{"compound": "ilmenite nickel(II) titanate", "method": "PBE+D3", "remark": "D3 may have made this false; of the electrons alone, at long wavelengths", "index of refraction": 2.96, "optical birefringence": 0.0299}